First-principles data

compound & theory & remark & result \\
\hline
amorphous Mg35Si30B27Al8 oxide & r2SCAN+rVV10 & a learned potential made the glass & material density 2.584 g/cc; modulus of elasticity 78.7 GPa; average cation coordination 4.08; bond length (mean) 1.762 Å; energy of formation ΔE$_{f}$ -2.88 eV atom⁻¹ \\
amorphous Fe51Ni34P15 & r2SCAN & a learned potential made the glass & material density 7.671 g/cc; ⟨CN⟩ 12.3; bond length (mean) 2.532 Å; energy of formation ΔE$_{f}$ -0.116 eV atom⁻¹ \\
amorphous Ti90Si10 oxide & r2SCAN+rVV10 & a learned potential made the glass & material density 3.742 g/cc; modulus of elasticity 121 GPa; average cation coordination 5.39; bond length (mean) 1.906 Å; energy of formation ΔE$_{f}$ -3.24 eV atom⁻¹ \\
amorphous As27Sb18Te45.1Se9.9 & a learned potential & - & mass density ρ$_{m}$ 5.509 g/cc; atomic number density 30.86 atoms/nm³; ⟨r⟩ 2.733 \\
amorphous As20Sb6Se74 & r2SCAN+rVV10 & a learned potential made the glass & material density 4.451 g/cc; modulus of elasticity 12.2 GPa; ⟨CN⟩ 2.29; bond length (mean) 2.443 Å; energy of formation ΔE$_{f}$ -0.00488 eV atom⁻¹ \\
glassy CaZrTi (atomic ratio Ca:Zr:Ti = 48:32:20) & r2SCAN & a learned potential made the glass & material density 3.085 g/cc; ⟨CN⟩ 12.1; bond length (mean) 3.484 Å; energy of formation ΔE$_{f}$ 0.239 eV atom⁻¹ \\
Si–Y–O glass (23.6 at.% Si, 11.6 at.% Y and 64.7 at.% O) & r2SCAN+rVV10 & a learned potential made the glass & material density 3.386 g/cc; modulus of elasticity 84.4 GPa; average cation coordination 4.79; bond length (mean) 1.929 Å; energy of formation ΔE$_{f}$ -3.25 eV atom⁻¹ \\
glassy FeTiP (atomic ratio Fe:Ti:P = 64:12:24) & r2SCAN & a learned potential made the glass & material density 6.540 g/cc; ⟨CN⟩ 12.0; bond length (mean) 2.593 Å; energy of formation ΔE$_{f}$ -0.284 eV atom⁻¹ \\
Si–Al–Ti–O glass (19.1 at.% Si, 14.5 at.% Al, 2.1 at.% Ti and 64.3 at.% O) & a learned potential & - & mass density ρ$_{m}$ 2.430 g/cc; atomic number density 71.10 atoms/nm³; mean coordination of the cations 4.146 \\
Si–Ti–B–O glass (23.2 at.% Si, 8.4 at.% Ti, 2 at.% B and 66.3 at.% O) & r2SCAN+rVV10 & a learned potential made the glass & material density 2.497 g/cc; modulus of elasticity 61.9 GPa; average cation coordination 4.07; bond length (mean) 1.667 Å; energy of formation ΔE$_{f}$ -3.00 eV atom⁻¹ \\
amorphous As40Sb10Se50 & a learned potential & - & mass density ρ$_{m}$ 4.492 g/cc; atomic number density 33.14 atoms/nm³; ⟨r⟩ 2.53 \\
Si–Ca–Mg–Al–O–N glass (32.3 at.% Si, 6.1 at.% Ca, 3.1 at.% Mg, 2.2 at.% Al, 14.6 at.% O and 41.7 at.% N) & r2SCAN+rVV10 & a learned potential made the glass & material density 2.998 g/cc; modulus of elasticity 191 GPa; average cation coordination 4.40; bond length (mean) 1.915 Å; energy of formation ΔE$_{f}$ -1.65 eV atom⁻¹ \\
GeSeS glass (atomic ratio Ge:Se:S = 26:41:33) & r2SCAN+rVV10 & a learned potential made the glass & material density 3.454 g/cc; modulus of elasticity 12.3 GPa; ⟨CN⟩ 2.52; bond length (mean) 2.301 Å; energy of formation ΔE$_{f}$ -0.175 eV atom⁻¹ \\
amorphous B51Si49 oxynitride with 30% N & r2SCAN+rVV10 & a learned potential made the glass & material density 2.183 g/cc; modulus of elasticity 71.1 GPa; average cation coordination 3.47; bond length (mean) 1.551 Å; energy of formation ΔE$_{f}$ -2.14 eV atom⁻¹ \\
GeSiTeSe glass (atomic ratio Ge:Si:Te:Se = 5:6:49:40) & r2SCAN+rVV10 & a learned potential made the glass & material density 4.929 g/cc; modulus of elasticity 16.7 GPa; ⟨CN⟩ 2.33; bond length (mean) 2.568 Å; energy of formation ΔE$_{f}$ -0.0175 eV atom⁻¹ \\
glassy CoFeHfB (atomic ratio Co:Fe:Hf:B = 72:15:7:6) & r2SCAN & a learned potential made the glass & material density 9.286 g/cc; ⟨CN⟩ 12.4; bond length (mean) 2.535 Å; energy of formation ΔE$_{f}$ 0.0102 eV atom⁻¹ \\
amorphous Co75Ti14B11 & r2SCAN & a learned potential made the glass & material density 7.876 g/cc; bond length (mean) 2.498 Å; energy of formation ΔE$_{f}$ -0.0343 eV atom⁻¹ \\
glassy CoFeHfNb (atomic ratio Co:Fe:Hf:Nb = 45:23:16:16) & r2SCAN & a learned potential made the glass & material density 9.960 g/cc; ⟨CN⟩ 12.5; bond length (mean) 2.702 Å; energy of formation ΔE$_{f}$ 0.00520 eV atom⁻¹ \\
Si–Al–O–N glass (20.1 at.% Si, 17.8 at.% Al, 52.8 at.% O and 9.3 at.% N) & r2SCAN+rVV10 & a learned potential made the glass & material density 2.802 g/cc; modulus of elasticity 123 GPa; average cation coordination 4.17; bond length (mean) 1.730 Å; energy of formation ΔE$_{f}$ -2.72 eV atom⁻¹ \\
Ta–Ti–Nb–O glass (14.9 at.% Ta, 9 at.% Ti, 6 at.% Nb and 70.1 at.% O) & r2SCAN+rVV10 & a learned potential made the glass & material density 5.821 g/cc; modulus of elasticity 84.4 GPa; average cation coordination 5.53; bond length (mean) 1.944 Å; energy of formation ΔE$_{f}$ -3.05 eV atom⁻¹ \\
La–Si–Pb–O glass (17.1 at.% La, 14 at.% Si, 7.8 at.% Pb and 61.2 at.% O) & r2SCAN+rVV10 & a learned potential made the glass & material density 5.664 g/cc; modulus of elasticity 61.5 GPa; average cation coordination 5.52; bond length (mean) 2.270 Å; energy of formation ΔE$_{f}$ -3.11 eV atom⁻¹ \\
Zr–Ti–O glass (19.3 at.% Zr, 14 at.% Ti and 66.7 at.% O) & r2SCAN+rVV10 & a learned potential made the glass & material density 4.945 g/cc; modulus of elasticity 130 GPa; average cation coordination 6.24; bond length (mean) 2.063 Å; energy of formation ΔE$_{f}$ -3.51 eV atom⁻¹ \\
amorphous Mo55B40Al5 & r2SCAN & a learned potential made the glass & material density 8.185 g/cc; ⟨CN⟩ 11.4; bond length (mean) 2.567 Å; energy of formation ΔE$_{f}$ -0.107 eV atom⁻¹ \\
glassy FeCoZr (atomic ratio Fe:Co:Zr = 51:34:15) & r2SCAN & a learned potential made the glass & material density 7.835 g/cc; ⟨CN⟩ 12.6; bond length (mean) 2.662 Å; energy of formation ΔE$_{f}$ 0.00193 eV atom⁻¹ \\
amorphous Si51Ca22B14Al13 oxide & r2SCAN+rVV10 & a learned potential made the glass & material density 2.464 g/cc; modulus of elasticity 64.1 GPa; average cation coordination 4.30; bond length (mean) 1.845 Å; energy of formation ΔE$_{f}$ -3.05 eV atom⁻¹ \\
GeTeS glass (atomic ratio Ge:Te:S = 35:27:38) & r2SCAN+rVV10 & a learned potential made the glass & material density 4.059 g/cc; modulus of elasticity 21.4 GPa; ⟨CN⟩ 2.69; bond length (mean) 2.410 Å; energy of formation ΔE$_{f}$ -0.139 eV atom⁻¹ \\
amorphous Hf78Si22 oxynitride with 50% N & r2SCAN+rVV10 & a learned potential made the glass & material density 8.547 g/cc; modulus of elasticity 162 GPa; average cation coordination 5.48; bond length (mean) 2.067 Å; energy of formation ΔE$_{f}$ -2.52 eV atom⁻¹ \\
GeAsTeSe glass (atomic ratio Ge:As:Te:Se = 11:29:25:35) & r2SCAN+rVV10 & a learned potential made the glass & material density 4.736 g/cc; modulus of elasticity 17.5 GPa; ⟨CN⟩ 2.54; bond length (mean) 2.509 Å; energy of formation ΔE$_{f}$ -0.0160 eV atom⁻¹ \\
Si–La–B–O glass (19.5 at.% Si, 14.4 at.% La, 2.2 at.% B and 63.9 at.% O) & r2SCAN+rVV10 & a learned potential made the glass & material density 4.246 g/cc; modulus of elasticity 70.9 GPa; average cation coordination 5.27; bond length (mean) 2.112 Å; energy of formation ΔE$_{f}$ -3.30 eV atom⁻¹ \\
Ti–Pb–O glass (24.2 at.% Ti, 13.6 at.% Pb and 62.1 at.% O) & r2SCAN+rVV10 & a learned potential made the glass & material density 5.863 g/cc; modulus of elasticity 69.5 GPa; average cation coordination 5.56; bond length (mean) 2.160 Å; energy of formation ΔE$_{f}$ -2.77 eV atom⁻¹ \\
La–Ti–O glass (19.4 at.% La, 17.2 at.% Ti and 63.4 at.% O) & r2SCAN+rVV10 & a learned potential made the glass & material density 5.315 g/cc; modulus of elasticity 95.4 GPa; average cation coordination 6.38; bond length (mean) 2.273 Å; energy of formation ΔE$_{f}$ -3.61 eV atom⁻¹ \\
Al–Si–O–N glass (18.7 at.% Al, 18.7 at.% Si, 57 at.% O and 5.6 at.% N) & r2SCAN+rVV10 & a learned potential made the glass & material density 2.770 g/cc; modulus of elasticity 116 GPa; average cation coordination 4.23; bond length (mean) 1.734 Å; energy of formation ΔE$_{f}$ -2.85 eV atom⁻¹ \\